Relaxed structures from a DFT study of an ordered monolayer of the thiol C11H22S (R-SH → RS* + H*, R = undec-10-enyl, H* on a surface anion) on bare GaN(10-10)

They can include metastable forms, forms that only their symmetry keeps from distorting, and reference structures, such as a clean host or a free molecule. Many lattices were held, and may come from another functional. Learned potentials proposed many of the starting structures, and made any amorphous part.

A slab (22 C, 24 Ga, 44 H, 24 N and 2 S atoms), relaxed in rev-vdW-DF2 with the first 24 atoms held:
116
Lattice="8.3763 4.5474 0 -2.4687 4.5474 0 0 0 42" pbc="T T F"
N 0.464 2.475 1
N 3.256 3.991 1
N 6.048 5.507 1
Ga 1.319 0.9 1.248
Ga 4.111 2.416 1.248
Ga 6.903 3.932 1.248
Ga -1.228 2.262 1.797
Ga 1.564 3.777 1.797
Ga 4.356 5.293 1.797
N -2.155 3.97 1.881
N 0.637 5.486 1.881
N 3.429 7.002 1.881
N -0.935 1.723 3.729
N 1.857 3.239 3.729
N 4.649 4.754 3.729
Ga -0.011 0.02 3.779
Ga 2.781 1.536 3.779
Ga 5.573 3.052 3.779
Ga 0.163 3.03 4.622
Ga 2.955 4.546 4.622
N -0.769 4.747 4.649
Ga 5.747 6.062 4.622
N 2.023 6.263 4.649
N 4.815 7.778 4.649
Ga 1.401 0.768 6.522
Ga 4.177 2.271 6.514
N 0.459 2.483 6.527
Ga 6.979 3.8 6.505
N 3.232 3.979 6.481
N 6.067 5.521 6.475
Ga 4.348 5.306 7.347
N 3.429 7.022 7.399
Ga 1.558 3.797 7.472
N 0.616 5.511 7.458
Ga 7.134 6.82 7.45
N 6.206 8.543 7.453
N 4.672 4.73 9.144
Ga -0.003 0.021 9.284
Ga 3.058 7.54 9.264
N 1.877 3.243 9.368
Ga 0.39 6.097 9.351
N 7.409 6.257 9.351
Ga 3.004 4.659 10.15
N -0.759 4.739 10.18
Ga 5.66 6.021 10.196
N 2.05 6.267 10.223
N 4.812 7.77 10.164
Ga 0.161 3.017 10.287
H -0.939 5.076 11.141
H 4.614 8.054 11.134
S 4.722 4.898 12.09
H 1.184 4.628 12.444
S 0.257 2.357 12.451
H 3.139 6.627 12.647
C 0.988 3.868 13.223
C 3.937 6.117 13.215
H 5.239 7.865 13.182
H 1.966 3.579 13.645
H -0.889 4.729 13.847
C 4.858 7.118 13.905
H 3.45 5.486 13.977
H 3.397 1.899 14.14
C 0.084 4.463 14.297
H 5.751 6.611 14.313
H 5.602 3.669 14.601
C 0.711 5.704 14.934
H 7.567 5.181 14.967
C 4.078 7.821 15.022
H -0.123 3.701 15.072
H 1.689 5.44 15.379
H 1.329 2.077 15.574
C 7.294 4.411 15.715
H 3.782 7.066 15.778
H 3.184 3.775 15.858
C 2.307 1.801 16.009
H 5.779 8.584 16.133
H 5.488 5.384 16.406
C 2.961 3.027 16.646
H -0.992 2.447 16.792
C 6.455 5.043 16.827
H -0.383 5.603 16.799
H 3.944 2.74 17.067
H 1.132 3.965 17.33
C 7.133 6.214 17.537
H 6.194 4.265 17.573
H 2.973 5.659 17.619
C 2.116 3.673 17.742
H -0.277 1.334 17.962
H 5.302 7.149 18.21
C 2.786 4.883 18.389
H 1.902 2.919 18.525
H -1.187 4.236 18.594
C 6.27 6.827 18.64
H 3.785 4.586 18.763
H 0.985 5.798 19.187
C -1.445 3.463 19.344
H 6.025 6.048 19.388
H 5.249 2.961 19.545
C 1.981 5.475 19.544
H -0.488 3.143 19.795
H 7.559 4.398 19.966
C 2.69 6.647 20.233
H 1.795 4.682 20.293
H 1.112 1.531 20.395
C 6.049 8.64 20.431
H 3.727 6.332 20.458
C 0.782 0.736 21.078
H 5.8 7.886 21.199
H 4.663 4.625 21.295
C 4.5 2.523 21.512
C 4.327 3.786 21.911
H 1.69 6.253 22.161
C 0.994 0.887 22.388
H 1.471 1.785 22.787
H 3.862 4.032 22.868
H -1.776 4.666 23.106

A slab (22 C, 24 Ga, 44 H, 24 N and 2 S atoms), relaxed in rev-vdW-DF2 with the first 24 atoms held:
116
Lattice="8.3763 4.5474 0 -2.4687 4.5474 0 0 0 42" pbc="T T F"
N 0.464 2.475 1
N 3.256 3.991 1
N 6.048 5.507 1
Ga 1.319 0.9 1.248
Ga 4.111 2.416 1.248
Ga 6.903 3.932 1.248
Ga -1.228 2.262 1.797
Ga 1.564 3.777 1.797
Ga 4.356 5.293 1.797
N -2.155 3.97 1.881
N 0.637 5.486 1.881
N 3.429 7.002 1.881
N -0.935 1.723 3.729
N 1.857 3.239 3.729
N 4.649 4.754 3.729
Ga -0.011 0.02 3.779
Ga 2.781 1.536 3.779
Ga 5.573 3.052 3.779
Ga 0.163 3.03 4.622
Ga 2.955 4.546 4.622
N -0.769 4.747 4.649
Ga 5.747 6.062 4.622
N 2.023 6.263 4.649
N 4.815 7.778 4.649
Ga 1.395 0.765 6.513
Ga 4.186 2.275 6.517
N 0.452 2.475 6.503
Ga 6.978 3.797 6.51
N 3.248 3.991 6.493
N 6.059 5.517 6.491
Ga 1.544 3.789 7.42
N -2.168 3.995 7.44
Ga 4.358 5.314 7.392
N 0.617 5.507 7.44
N 3.426 7.028 7.428
Ga 7.138 6.823 7.454
N 4.672 4.74 9.248
Ga -0.002 0.021 9.274
N 1.861 3.22 9.301
Ga 0.368 6.08 9.328
N 7.432 6.267 9.321
Ga 3.077 7.551 9.308
Ga 2.914 4.667 9.986
N -0.753 4.718 10.158
N 2.029 6.265 10.22
N 4.827 7.767 10.156
Ga 0.175 3.011 10.284
Ga 5.726 6.032 10.271
H -0.938 5.071 11.117
H 4.646 8.09 11.12
H 2.692 3.438 12.306
S 0.51 2.299 12.406
S 5.627 5.293 12.409
H 5.958 7.69 12.658
H 1.464 5.463 12.837
C 1.88 3.337 13.055
C 5.468 6.919 13.275
H 4.395 7.167 13.34
C 1.458 4.694 13.632
H 2.307 2.711 13.855
H 0.416 4.623 13.999
H -2.073 4.551 14.431
H 3.428 5.097 14.447
H 7.185 6.687 14.55
C 6.122 6.961 14.65
H 4.694 2.717 14.675
C 2.376 5.102 14.791
C 5.995 8.378 15.216
H 5.658 6.22 15.327
H 7.398 4.057 15.417
C 2.044 6.459 15.413
H 2.31 4.323 15.577
H 3.431 1.95 15.653
H 1.016 1.684 16.165
H -0.485 3.9 16.257
C -1.555 4.095 16.472
H 5.297 4.344 16.544
H 3.924 6.629 16.478
C 2.843 6.736 16.688
C 0.742 0.979 16.977
H -0.33 1.166 17.181
H -1.837 3.384 17.273
C 5.056 3.567 17.295
H 2.606 5.954 17.437
H 3.976 3.683 17.512
H 1.648 3.438 17.901
H 0.163 5.676 18.022
C 1.557 1.303 18.227
H 5.984 5.984 18.396
H 4.468 8.212 18.37
C 5.86 3.827 18.57
C 1.356 2.738 18.71
H 0.278 2.919 18.886
H -1.186 5.143 19.035
C 5.652 5.231 19.137
H 5.581 3.08 19.34
H 4.571 5.412 19.283
H 2.347 5.177 19.55
H 3.211 2.86 19.831
C 2.137 3.082 19.978
H 7.475 5.364 20.326
C 1.974 4.551 20.387
H 0.905 4.801 20.5
C 6.384 5.468 20.465
H 1.806 2.427 20.807
C 6.063 6.799 21.076
H 6.083 4.666 21.171
H 4.993 7.027 21.175
H -0.343 2.955 21.435
C -1.418 3.147 21.501
C 2.715 4.911 21.639
H 3.752 4.553 21.703
H -1.723 4.095 21.95
H 1.182 5.987 22.639
C 2.211 5.616 22.656
H 2.806 5.85 23.541

A slab (22 C, 24 Ga, 44 H, 24 N and 2 S atoms), relaxed in rev-vdW-DF2 with the first 24 atoms held:
116
Lattice="-8.053 1.5158 0 -0.3234 -6.0632 0 0 0 42" pbc="T T F"
N -2.652 -5.104 1
N -7.912 -2.072 1
N -5.12 -0.557 1
Ga -7.057 -3.647 1.248
Ga -4.265 -2.131 1.248
Ga -1.473 -0.616 1.248
Ga -1.551 -3.802 1.797
Ga -6.812 -0.77 1.797
Ga -4.02 0.746 1.797
N -5.271 -3.609 1.881
N -2.479 -2.093 1.881
N -7.74 0.939 1.881
N -1.259 -4.341 3.729
N -6.519 -1.309 3.729
N -3.727 0.207 3.729
Ga -0.334 -6.043 3.779
Ga -5.595 -3.012 3.779
Ga -2.803 -1.496 3.779
Ga -2.953 -4.549 4.622
N -6.677 -4.348 4.649
N -3.885 -2.832 4.649
Ga -8.214 -1.517 4.622
N -1.093 -1.316 4.649
Ga -5.422 -0.001 4.622
N -2.655 -5.094 6.523
Ga -6.984 -3.786 6.513
Ga -4.189 -2.272 6.512
N -7.929 -2.076 6.478
Ga -1.403 -0.746 6.515
N -5.107 -0.55 6.482
N -5.27 -3.596 7.418
Ga -6.826 -0.75 7.364
N -7.766 0.967 7.434
Ga -1.547 -3.786 7.457
N -2.491 -2.068 7.458
Ga -4.032 0.754 7.451
N -6.51 -1.341 9.155
Ga -8.323 -4.518 9.32
Ga -5.633 -3.074 9.278
Ga -2.804 -1.499 9.295
N -1.231 -4.325 9.35
N -3.741 0.198 9.36
Ga -5.549 0.033 10.147
N -6.673 -4.341 10.213
N -3.897 -2.842 10.169
Ga -8.119 -1.495 10.224
N -1.078 -1.342 10.187
Ga -2.938 -4.545 10.277
H -4.091 -2.537 11.135
H -1.262 -1.004 11.147
S -6.594 -1.266 12.1
S -2.453 -4.978 12.442
H -4.871 -4.544 12.496
H -7.273 1.001 12.613
C -7.141 0.084 13.213
C -4.084 -4.693 13.258
H -1.225 -1.758 13.41
H -3.914 -2.571 13.661
H -4.006 0.44 13.8
H -6.278 0.25 13.879
C -0.324 -1.739 14.05
C -4.062 -3.513 14.227
H -6.214 -3.315 14.365
H -0.243 -2.743 14.507
H -0.707 -5.732 14.655
H -3.19 -3.607 14.901
C -5.351 -3.437 15.047
C -0.466 -0.664 15.132
H -2.626 -0.625 15.232
H -5.5 -4.404 15.569
H -5.292 -1.335 15.573
H -7.663 0.773 15.831
C -1.769 -0.717 15.926
C -5.363 -2.315 16.086
H -7.513 -2.264 16.329
H -1.876 -1.706 16.415
H -2.03 -4.693 16.487
H -4.46 -2.391 16.722
C -2.158 -5.676 16.982
C -6.612 -2.343 16.968
H -3.993 0.53 17.134
H -6.683 -3.332 17.463
H -6.537 -0.257 17.542
H -1.293 -5.778 17.666
C -3.122 0.395 17.804
C -6.648 -1.246 18.031
H -0.752 -2.726 18.177
H -3.258 -0.599 18.275
H -3.416 -3.59 18.422
H -5.774 -1.351 18.702
C -3.459 -4.594 18.891
C -7.933 -1.261 18.858
H -5.603 -4.54 19.226
H -8.014 -2.232 19.386
H -7.93 0.849 19.36
H -2.538 -4.681 19.497
C -4.675 -4.68 19.813
H -2.125 -1.601 19.934
C -8.027 -0.126 19.877
H -4.408 0.363 20.241
H -4.609 -2.632 20.567
H -7.176 -0.175 20.58
C -1.292 -1.669 20.663
C -4.643 -3.665 20.964
H -1.408 -2.642 21.174
H -1.501 -5.615 21.285
H -3.703 -3.817 21.531
C -1.415 -0.557 21.66
H -6.568 -1.837 21.822
C -5.808 -3.816 21.895
C -6.673 -2.851 22.219
H -5.946 -4.819 22.324
H -7.504 -3.034 22.903
C -1.774 -0.702 22.938
H -2.009 -1.686 23.356
H -1.851 0.152 23.614

A slab (11 C, 16 Ga, 22 H, 16 N and 1 S atoms), relaxed in rev-vdW-DF2 with the first 16 atoms held:
66
Lattice="5.5842 3.0316 0 -2.4687 4.5474 0 0 0 42" pbc="T T F"
N 0.464 2.475 1
N 3.256 3.991 1
Ga 1.319 0.9 1.248
Ga 4.111 2.416 1.248
Ga -1.228 2.262 1.797
Ga 1.564 3.777 1.797
N -2.155 3.97 1.881
N 0.637 5.486 1.881
N -0.935 1.723 3.729
N 1.857 3.239 3.729
Ga -0.011 0.02 3.779
Ga 2.781 1.536 3.779
Ga 0.163 3.03 4.622
Ga 2.955 4.546 4.622
N -0.769 4.747 4.649
N 2.023 6.263 4.649
Ga 1.394 0.76 6.515
Ga 4.187 2.275 6.519
N 0.463 2.475 6.49
N 3.254 3.994 6.5
Ga -1.227 2.284 7.412
Ga 1.543 3.792 7.412
N -2.162 3.996 7.438
N 0.616 5.508 7.437
Ga 2.826 1.534 9.322
N -0.913 1.709 9.29
N 1.846 3.217 9.287
Ga 3.084 7.551 9.324
Ga 2.89 4.664 9.963
N -0.757 4.727 10.163
N 2.02 6.262 10.216
Ga 0.16 3.011 10.277
H -0.931 5.057 11.129
H 3.238 3.309 12.196
S 0.433 2.41 12.427
H 1.065 4.776 12.382
C 1.315 3.918 13.029
C 2.824 3.733 13.141
H 3.296 4.723 13.276
H 2.708 6.79 13.544
H 0.886 4.135 14.021
H 2.761 1.826 14.166
C 3.229 2.82 14.3
C 4.74 2.68 14.464
H 5.19 3.687 14.548
H -0.944 2.818 14.967
H 2.8 3.236 15.232
H 2.254 5.384 15.615
C 2.676 6.405 15.685
C -1.391 3.294 15.861
H -0.98 4.324 15.895
H 1.04 1.988 16.454
H 2.222 6.849 16.592
C -0.949 2.547 17.118
H 4.25 4.541 17.092
H 0.942 3.577 17.226
C 0.57 2.536 17.292
H -1.412 3.024 18.005
C 1.031 1.93 18.625
H 0.782 0.853 18.668
H 2.86 3.16 18.736
C 2.495 2.133 18.879
C 0.888 5.735 19.259
H 0.455 2.412 19.441
H 0.566 4.703 19.423
H 1.943 5.957 19.436

A slab (11 C, 16 Ga, 22 H, 16 N and 1 S atoms), relaxed in rev-vdW-DF2 with the first 16 atoms held:
66
Lattice="5.5842 3.0316 0 -2.4687 4.5474 0 0 0 42" pbc="T T F"
N 0.464 2.475 1
N 3.256 3.991 1
Ga 1.319 0.9 1.248
Ga 4.111 2.416 1.248
Ga -1.228 2.262 1.797
Ga 1.564 3.777 1.797
N -2.155 3.97 1.881
N 0.637 5.486 1.881
N -0.935 1.723 3.729
N 1.857 3.239 3.729
Ga -0.011 0.02 3.779
Ga 2.781 1.536 3.779
Ga 0.163 3.03 4.622
Ga 2.955 4.546 4.622
N -0.769 4.747 4.649
N 2.023 6.263 4.649
Ga 1.406 0.764 6.518
Ga 4.176 2.277 6.513
N 0.488 2.49 6.498
N 3.229 3.982 6.49
Ga 4.346 5.307 7.356
N 3.413 7.015 7.403
Ga 1.557 3.799 7.478
N 0.63 5.521 7.469
N 4.657 4.725 9.159
Ga -2.413 4.571 9.264
N 1.868 3.235 9.434
Ga 0.269 6.025 9.359
Ga 0.044 3.054 10.169
Ga 3.032 4.599 10.203
N -0.788 4.73 10.214
N 2.032 6.263 10.178
H 1.901 6.579 11.15
S 4.51 4.867 12.131
H -1.895 4.098 12.319
C -1.558 3.349 13.05
H 0.522 3.929 13.106
H 1.733 1.446 13.484
H 3.206 6.136 13.743
C -0.345 3.896 13.798
C -0.589 5.307 14.339
H -0.06 3.21 14.616
H 3.003 3.357 14.728
H 1.517 5.643 14.681
H 0.935 0.787 14.915
C 0.561 5.797 15.217
C 2.919 2.716 15.628
H 1.912 2.907 16.049
H 0.63 5.167 16.123
H 4.071 5.198 16.058
H 4.981 2.859 16.263
C 3.979 3.125 16.652
C 3.947 4.613 16.99
H -0.629 4.046 17.311
H 2.948 4.883 17.382
H 0.436 1.754 17.593
H 3.844 2.527 17.575
C -0.565 2.012 17.991
C -0.618 3.516 18.286
H 1.531 3.657 18.78
H -1.569 3.776 18.783
H -0.676 1.443 18.933
C 0.54 4.015 19.096
C 0.456 4.849 20.136
H -0.508 5.228 20.488
H 1.344 5.183 20.676

A slab (11 C, 16 Ga, 22 H, 16 N and 1 S atoms), relaxed in rev-vdW-DF2 with the first 16 atoms held:
66
Lattice="0.3234 6.0632 0 -5.2608 3.0316 0 0 0 42" pbc="T T F"
N -4.797 5.507 1
N -2.005 7.022 1
Ga -3.942 3.932 1.248
Ga -1.15 5.448 1.248
Ga -1.228 2.262 1.797
Ga -3.697 6.809 1.797
N -2.155 3.97 1.881
N -4.624 8.518 1.881
N -0.935 1.723 3.729
N -3.404 6.27 3.729
Ga -0.011 0.02 3.779
Ga -2.48 4.567 3.779
N -3.561 3.231 4.649
N -0.769 4.747 4.649
Ga -5.098 6.062 4.622
Ga -2.306 7.578 4.622
Ga -3.871 3.798 6.512
Ga -1.072 5.304 6.519
N -4.79 5.521 6.495
N -2.017 7.014 6.493
Ga -1.246 2.288 7.376
N -2.188 4.005 7.446
N -4.618 8.528 7.426
Ga -3.697 6.817 7.46
N -0.916 1.696 9.172
Ga -2.429 4.578 9.337
Ga 0.287 6.02 9.284
N -3.402 6.27 9.422
Ga -2.536 1.542 10.216
Ga 0.037 3.086 10.164
N -3.557 3.205 10.184
N -0.774 4.77 10.217
H -3.761 3.507 11.148
S -0.991 1.841 12.122
H -2.114 3.946 12.592
H -5.01 7.491 12.816
C -1.487 3.256 13.181
C -0.252 3.995 13.687
H -2.084 2.849 14.015
H -4.801 6.307 14.133
H -4.52 3.341 14.231
H -1.348 5.768 14.27
C -0.595 5.082 14.706
C -4.953 2.858 15.128
H -3.854 8.233 15.521
H -1.064 4.623 15.598
H -3.606 5.246 15.716
H -0.772 1.583 15.784
C 0.002 0.893 16.178
C -4.03 4.73 16.599
H -3.241 4.035 16.947
H -0.447 0.415 17.07
H -2.666 7.053 17.191
H 0.137 3.406 17.35
C -4.321 5.754 17.695
C -3.1 6.58 18.093
H -2.315 5.915 18.501
H -2.069 2.934 18.568
H -4.723 5.236 18.587
H -4.231 8.308 18.717
C -3.419 7.673 19.125
C -2.554 2.468 19.436
H -3.809 7.216 20.053
C -2.042 2.682 20.651
H -1.162 3.312 20.797
H -2.487 2.236 21.545

A slab (22 C, 40 Ga, 44 H, 40 N and 2 S atoms), relaxed in rev-vdW-DF2 with the first 40 atoms held:
148
Lattice="-2.1454 10.6106 0 -8.053 1.5158 0 0 0 42" pbc="T T F"
N -2.328 0.959 1
N -7.589 3.991 1
N -4.797 5.507 1
N -2.005 7.022 1
N -7.266 10.054 1
Ga -6.734 2.416 1.248
Ga -3.942 3.932 1.248
Ga -1.15 5.448 1.248
Ga -6.411 8.479 1.248
Ga -3.619 9.995 1.248
Ga -1.228 2.262 1.797
Ga -6.489 5.293 1.797
Ga -3.697 6.809 1.797
Ga -8.957 9.841 1.797
Ga -6.165 11.357 1.797
N -4.948 2.455 1.881
N -2.155 3.97 1.881
N -7.416 7.002 1.881
N -4.624 8.518 1.881
N -9.885 11.549 1.881
N -0.935 1.723 3.729
N -6.196 4.754 3.729
N -3.404 6.27 3.729
N -8.665 9.302 3.729
N -5.873 10.818 3.729
Ga -0.011 0.02 3.779
Ga -5.272 3.052 3.779
Ga -2.48 4.567 3.779
Ga -7.74 7.599 3.779
Ga -4.948 9.115 3.779
Ga -2.63 1.514 4.622
N -6.354 1.715 4.649
N -3.561 3.231 4.649
Ga -7.89 4.546 4.622
Ga -5.098 6.062 4.622
N -8.822 6.263 4.649
Ga -2.306 7.578 4.622
N -6.03 7.778 4.649
N -3.238 9.294 4.649
Ga -7.567 10.609 4.622
N -2.329 0.958 6.489
Ga -6.656 2.27 6.522
Ga -3.872 3.797 6.511
N -7.594 3.989 6.504
N -4.792 5.519 6.5
Ga -9.12 6.817 6.525
N -2.004 7.018 6.489
Ga -6.337 8.341 6.523
Ga -3.541 9.854 6.513
N -7.267 10.063 6.5
Ga -4.019 0.77 7.414
Ga -1.256 2.271 7.414
N -4.953 2.485 7.444
N -2.183 3.985 7.432
Ga -6.503 5.33 7.384
Ga -3.69 6.842 7.419
N -7.43 7.034 7.443
N -4.63 8.55 7.437
Ga -8.975 9.845 7.414
N -9.903 11.567 7.436
Ga -8.017 1.511 9.32
N -0.939 1.686 9.292
Ga -5.282 2.993 9.332
Ga -2.441 4.563 9.308
N -6.163 4.726 9.302
N -3.378 6.265 9.3
Ga -4.965 9.08 9.321
N -8.684 9.284 9.283
N -5.845 10.821 9.297
Ga -7.734 7.588 9.397
Ga -7.962 4.667 9.93
Ga -5.162 6.221 9.958
Ga -7.633 10.715 9.954
N -6.353 1.708 10.218
N -3.55 3.22 10.182
N -8.828 6.249 10.164
N -6.034 7.8 10.212
N -3.224 9.263 10.17
Ga -2.612 1.5 10.296
Ga -2.292 7.547 10.328
H -3.447 9.601 11.124
H -3.691 3.5 11.164
H -8.046 2.757 12.039
H -9.567 10.946 12.298
S -2.375 0.877 12.45
H -0.966 3.628 12.428
S -1.877 7.009 12.459
H -6.527 4.533 12.677
C -0.691 1.499 12.86
H -7.006 6.928 12.933
C -9.638 10.225 13.129
C -8.631 4.491 13.232
H -5.687 1.714 13.446
H -7.512 9.879 13.359
C -7.169 4.843 13.534
H -0.373 0.879 13.714
H -2.457 8.998 13.737
H -4.746 6.136 13.868
C -6.916 6.318 13.852
H -5.048 8.56 13.923
C -8.353 10.293 13.95
H -1.203 3.183 14.119
C -5.889 1.122 14.362
H -6.821 4.221 14.382
H -4.13 3.176 14.534
C -5.553 6.535 14.514
H -7.711 6.682 14.53
H -6.781 1.579 14.829
H -8.442 9.647 14.843
C -5.247 7.995 14.855
H -5.991 11.306 14.907
C -4.705 1.254 15.318
H -6.138 8.464 15.313
H -3.606 10.19 15.279
H -2.514 4.764 15.421
H -5.517 5.93 15.443
H -3.165 7.674 15.367
C -4.298 2.712 15.527
C -4.064 8.141 15.815
H -2.223 2.28 15.935
H -5.135 3.272 15.99
H -8.846 7.865 16.074
C -3.762 9.591 16.198
H -7.098 11.393 16.29
C -3.037 2.893 16.37
C -2.584 4.351 16.448
H -7.906 2.693 16.502
H -9.731 10.737 16.627
H -8.527 5.436 16.655
H -4.272 7.561 16.736
H -4.644 10.034 16.696
H -3.361 4.953 16.958
C -8.828 7.525 17.131
C -2.535 9.732 17.111
C -1.241 4.548 17.151
H -6.686 7.023 17.313
C -8.073 2.063 17.388
H -3.199 2.492 17.389
H -1.495 6.65 17.67
C -7.448 7.726 17.68
H -2.714 9.201 18.064
H -1.301 4.188 18.195
C -7.083 8.678 18.543
C -7.943 2.616 18.596
H -7.67 3.667 18.72
H -6.051 8.774 18.888
H -7.806 9.402 18.934
H -8.108 2.036 19.509

A slab (22 C, 40 Ga, 44 H, 40 N and 2 S atoms), relaxed in rev-vdW-DF2 with the first 40 atoms held:
148
Lattice="-2.1454 10.6106 0 -8.053 1.5158 0 0 0 42" pbc="T T F"
N -2.328 0.959 1
N -7.589 3.991 1
N -4.797 5.507 1
N -2.005 7.022 1
N -7.266 10.054 1
Ga -6.734 2.416 1.248
Ga -3.942 3.932 1.248
Ga -1.15 5.448 1.248
Ga -6.411 8.479 1.248
Ga -3.619 9.995 1.248
Ga -1.228 2.262 1.797
Ga -6.489 5.293 1.797
Ga -3.697 6.809 1.797
Ga -8.957 9.841 1.797
Ga -6.165 11.357 1.797
N -4.948 2.455 1.881
N -2.155 3.97 1.881
N -7.416 7.002 1.881
N -4.624 8.518 1.881
N -9.885 11.549 1.881
N -0.935 1.723 3.729
N -6.196 4.754 3.729
N -3.404 6.27 3.729
N -8.665 9.302 3.729
N -5.873 10.818 3.729
Ga -0.011 0.02 3.779
Ga -5.272 3.052 3.779
Ga -2.48 4.567 3.779
Ga -7.74 7.599 3.779
Ga -4.948 9.115 3.779
Ga -2.63 1.514 4.622
N -6.354 1.715 4.649
N -3.561 3.231 4.649
Ga -7.89 4.546 4.622
Ga -5.098 6.062 4.622
N -8.822 6.263 4.649
Ga -2.306 7.578 4.622
N -6.03 7.778 4.649
N -3.238 9.294 4.649
Ga -7.567 10.609 4.622
N -2.318 0.959 6.481
Ga -6.667 2.28 6.52
Ga -3.864 3.793 6.514
N -7.604 3.999 6.511
N -4.798 5.506 6.488
Ga -9.123 6.82 6.529
N -1.997 7.029 6.521
Ga -6.343 8.342 6.509
Ga -3.531 9.849 6.523
N -7.278 10.052 6.477
Ga -4.035 0.77 7.363
Ga -1.254 2.262 7.439
N -4.957 2.488 7.42
Ga -6.493 5.321 7.409
Ga -3.714 6.811 7.414
N -4.642 8.519 7.411
Ga -8.952 9.884 7.434
N -2.174 3.988 7.453
N -7.424 7.039 7.457
N -9.898 11.586 7.453
N -5.869 10.786 9.156
Ga -5.313 3.002 9.298
Ga -2.427 4.553 9.339
N -6.178 4.752 9.271
N -3.413 6.237 9.312
Ga -7.757 7.562 9.348
Ga -4.901 9.112 9.264
N -0.964 1.69 9.37
N -8.605 9.312 9.373
Ga -10.17 12.117 9.407
Ga -7.943 4.66 10.005
Ga -2.368 7.705 9.955
Ga -2.704 1.438 10.208
N -6.351 1.749 10.237
N -3.556 3.193 10.163
N -8.819 6.264 10.237
N -6.006 7.777 10.18
N -3.252 9.288 10.176
Ga -7.534 10.773 10.17
Ga -5.112 6.048 10.277
H -3.744 3.515 11.126
H -6.15 8.106 11.146
S -5.755 10.898 12.088
H -3.872 8.136 12.325
S -5.111 5.216 12.385
H -2.372 2.946 12.56
H -4.738 2.247 12.993
H -2.865 6.986 13.242
C -3.897 1.614 13.323
C -3.789 7.596 13.286
H -2.784 10.24 13.296
H -5.932 7.26 13.409
C -2.611 2.419 13.504
C -4.993 6.682 13.488
H -1.644 5.031 13.571
H -1.769 1.729 13.688
H -9.665 10.689 14.076
C -2.59 9.671 14.226
H -4.183 1.113 14.262
H -7.603 3.258 14.412
H -8.625 5.445 14.436
C -3.687 8.622 14.418
C -1.536 4.468 14.519
H -4.968 6.252 14.503
H -4.66 9.145 14.51
C -2.68 3.458 14.623
H -3.644 3.997 14.566
H -8.725 8.663 14.658
H -6.383 2.204 15.12
C -7.384 2.638 15.303
H -7.498 7.583 15.325
H -3.528 8.092 15.377
C -2.51 10.614 15.428
C -8.48 8.044 15.543
H -1.363 0.451 15.607
H -2.652 2.949 15.604
H -6.672 5.348 15.614
C -1.483 5.434 15.7
H -2.476 5.902 15.844
H -7.731 10.745 15.778
H -5.353 4.31 16.167
H -6.388 9.714 16.296
H -2.29 10.02 16.338
C -6.356 4.687 16.442
C -7.338 3.523 16.551
H -1.284 4.864 16.63
C -7.38 10.096 16.603
H -8.351 3.919 16.754
C -8.36 8.938 16.777
H -4.58 2.257 16.933
H -5.687 7.454 16.853
H -9.359 9.345 17.029
H -7.076 2.901 17.43
C -5.359 6.707 17.587
H -8.054 8.324 17.645
C -4.219 1.536 17.68
C -6.242 5.505 17.738
C -7.22 10.935 17.881
H -7.258 5.831 18.036
H -2.49 2.691 18.115
H -3.615 7.812 18.082
C -4.218 6.916 18.249
H -8.229 11.252 18.214
C -3.071 1.787 18.315
H -5.863 4.86 18.551
H -6.802 10.307 18.687
H -3.846 6.199 18.987
H -2.672 1.099 19.066
